DFT results

[harmonic transition-state theory on rev-vdW-DF2] the reaction Ir(CH2CHCH2)* → Ir(CH2CCH2)* + H* on Ir(111) precovered with 5.8 N per nm², 1.03 nm² cell (remark: this method missed its lab check on clean surfaces' barriers; the barrier may be too low, as DFT didn't follow the whole path; DFT didn't follow the whole path): log10 kf(200 °C) in s⁻¹ = -1.8, log10 kf(300 °C) in s⁻¹ = 1.0, log10 kf(400 °C) in s⁻¹ = 2.9, log10 of the reverse rate constant in s⁻¹ at 300 °C, per site at unit coverages = 8.6
[LAK on r²SCAN geometries] amorphous Ga-Zn oxide (Ga:Zn = 1:2), Ga atom (bonded to 4 O; to 5 O without the defect; 3.75 Å from the defect) at an O vacancy (charge +2; the missing O was bonded to 1 Ga and 3 Zn; nearest metals Zn at 2.1 Å, Ga at 2.3 Å, Zn at 2.5 Å, Zn at 2.7 Å and Zn at 2.9 Å) (remark: such values missed their lab check; a learned potential made the glass; includes a lasting rearrangement of the glass): ⁷¹Ga quadrupole coupling constant (C_Q) = -23.8 MHz
[r²SCAN on HSE06 geometries] α-Al₂O₃, nearest-neighbor Mg_Al–Hf_Al pair, charge +1, spin 1/2, about C1 symmetry, nucleus: O with 3 Al at 1.84 to 2.02 Å and 1 Mg at 2.36 Å, with the most spin: ¹⁷O nuclear quadrupole coupling e²Qq/h = -8.43 MHz, site spin magnetisation (Voronoi-cell integration) = 0.520 electrons
[rev-vdW-DF2//r²SCAN+rVV10] hydroxylated m-HfO₂(001) slab carrying 7.6 bridging OH groups per square nanometre, reaction O-H* + O-Si(SiCl3)Cl2* → (O)2Si(SiCl3)Cl* + HCl (later ligand exchange; following O-H* + Si2Cl6 → O-Si(SiCl3)Cl2* + HCl; the grafted Si is bonded to two O and one OH of the surface; SiCl3 = trichlorosilyl), 1.06 nm² cell (remark: r2SCAN+rVV10 missed its lab check on barriers; the path ends above the lowest product, and the step's own rise may be far lower; the products lie above the transition state; the saddle covers only part of the step; the saddle may be that of another motion): overall ΔE‡ including the desorption step (greatest rise from any state to any that follows it) = 1.96 eV